Computed values

Ni3N (P6322), S substituting for N, 25% S; r2SCAN; average DOS within approximately ±0.4 eV of the Fermi level: 0.583 states/eV per atom
Cu$_3$Pt$_2$ (P4$_2$/m, tetragonal), neutral Va$_{\mathrm{Cu}}$ (next to 6 Cu and 6 Pt), periodic cell with 40 atoms; r2SCAN; average DOS within approximately ±0.4 eV of the Fermi level: 0.626 states/eV per atom
AlCo$_2$Cu$_2$Ta (Imm2, orthorhombic); WC; average DOS within approximately ±0.4 eV of the Fermi level: 0.767 states/eV per atom
Mg$_2$Rh$_2$Sr (I4/mmm, tetragonal); r²SCAN+rVV10; average DOS within approximately ±0.4 eV of the Fermi level: 0.468 states/eV per atom
Ni$_2$W (P6/mmm, hexagonal), neutral W$_{\mathrm{Ni}}$, periodic cell with 36 atoms; PBEsol (remark: doubtful); average DOS within approximately ±0.4 eV of the Fermi level: 0.827 states/eV per atom
HgMgSn$_2$Te$_4$ (P2/m, monoclinic); HSEsol; average DOS within approximately ±0.4 eV of the Fermi level: 0.236 states/eV per atom
CoFe$_{14}$Ni (Cmmm, orthorhombic), neutral Co$_{\mathrm{Fe}}$ (site 1 of 6), periodic cell with 32 atoms; r2SCAN; average DOS within approximately ±0.4 eV of the Fermi level: 0.545 states/eV per atom; spin polarization around the Fermi energy: -50.80 %; net magnetic moment of the simulation cell (spin only): 79.28 μB; highest spin moment of any atom: 2.935 μB
Ca$_2$Cu$_3$Ge$_4$Zn (P$\bar{4}$m2, tetragonal), neutral Ca$_{\mathrm{Cu}}$ (4-fold site), periodic cell with 30 atoms; BEEF-vdW; average DOS within approximately ±0.4 eV of the Fermi level: 0.333 states/eV per atom